Simulation summary

Compound  Space group  Theory  Real part of the refractive index at 589 nm with the electric field perpendicular to c  c-axis refractive index at 589 nm
MgMoF6  R-3  r2SCAN+U shifted to the HSE06 gap  1.57  1.59
hexagonal CsYSe₂  P6₃/mmc  r2SCAN+rVV10 shifted to the HSE06 gap  2.42  2.34